Calculated properties

trigonal Na4Ga4SSe7 [No. 156] / PET-OMat-S (machine-learned potential) (remark: doubtful: it includes the strain energy of another functional's geometry) / formation energy: -0.16 eV per atom
monoclinic TiFe5Co6 [No. 10] / MACE-MPA-0 (machine-learned potential) / cell volume per atom: 11.9 Å3/atom